Sc3Sb2Te (space group Immm) by PET-OMat-S (machine-learned potential) => volume 25.6 Å³/atom
Hf₆CNO (space group P312) by MS-B86bl => density of states within about 0.4 eV of the Fermi level 0.671 states/eV per atom, energy of mixing from Hf6N2O and Hf6C2O in the P-31m structure -1.672 meV/atom
NaSnAs (space group P63mc) by TM (remark: doubtful: the gap is so narrow that the bands may be inverted) => hole mass (harmonic mean over directions) 0.326 m_e
ScAg₂Zn₃ (space group P6/mmm), at the lattice parameters of ScPd₂Zn₃ by PBEsol => density of states within about 0.2 eV of the Fermi level 0.444 states/eV per atom, Drude plasma energy (mean over directions) 4.892 eV, Drude plasma energy (in the basal plane) 4.176 eV, Drude plasma energy (along c) 6.076 eV, resistivity times mean free path, ρλ (mean over directions) 13.31 10⁻¹⁶ Ω m², resistivity times mean free path, ρλ (in the basal plane) 15.95 10⁻¹⁶ Ω m²